Simulation summary

Within PET-OMat-S (machine-learned potential), Hf3CN2 (Immm) is found to have a bulk modulus B_0 of 248 GPa.
A nanosheet of alpha-tin monoxide (#129) (3 layers) was studied in r2SCAN+rVV10, where its IP equals 4.52 eV. In the lab, SnO (P4/nmm) shows an ionisation energy of 4.65 eV (film, p-type, measured in air, photoelectron spectroscopy in air).
Within GGA-PBEsol, the (11-20) facet of ZnPbNP (#156) (3.8 Å film) is found to have a surface energy γ of 0.48 J m⁻².
Within WC, the (11-20) facet of BaNa9 (#187) (7.8 Å film) is found to have a work function φ of 1.66 eV.
Within GGA-PBEsol, ordered Zr0.5Ti0.5H (#47) is found to have a cell length a of 3.025 Å, a unit-cell edge length b of 3.104 Å and a lattice parameter c of 4.771 Å.
Within GGA-PBE, hafnium germanate (#65) is found to have a cell length a of 6.549 Å, a unit-cell edge length b of 6.692 Å and a lattice parameter c of 3.070 Å.
The (001) facet of hexagonal lanthana (18.1 Å film) was studied in vdW-DF-cx (remark: doubtful: it includes the strain energy of another functional's geometry), where its surface energy γ equals 1.00 J m⁻².
Within PBE+D3(BJ), a sheet of MgZnCl4 (C2/m) (1 layer) is found to have an IP of 7.89 eV.
CaGa4O7 (#15) was studied in GGA-PBE, where its cell length a equals 13.27 Å, its unit-cell edge length b equals 9.223 Å and its lattice parameter c equals 5.681 Å.
ordered Cd0.75Hg0.25Se (#215) was studied in GGA-PBEsol, where its theoretical energy separation between the highest filled and lowest empty states equals 0.074 eV.
The (11-20) facet of InGaAsBi (#160) (13.2 Å film) was studied in PBE0, where its IP equals 4.95 eV.
Within GGA-PBEsol, a (110) thin film of TiNiGe2 (about 10 Å thick (on the ordered crystal's own axes)) is found to have a work function φ of 4.55 eV.
Within HSE06@PBE, a (110) thin film of indium phosphide (about 13 Å thick, with N for the outermost P) (remark: doubtful: the gap is so narrow that the bands may be crossed or inverted) is found to have a theoretical direct band gap of 0.102 eV.
Ge_Se[0] in a sheet of GeSb2SeTe3 (28-atom cell) was studied in DFT-LDA (remark: doubtful), where its work function φ equals 5.32 eV.
Within r2SCAN+D3(BJ), Nb substituting for Ta (8-fold site) in Ta2Se (P4/nmm) (1 in 16) is found to have a substitution energy of -0.29 eV.
Within GGA-PBEsol, the (10-10) facet of wurtzite Si0.5Ge0.5 (13.5 Å film, hydrogen-capped) is found to have a film thickness t between the outermost non-hydrogen atom centers of 11.18 Å and a d_min (non-H atoms only) of 2.383 Å.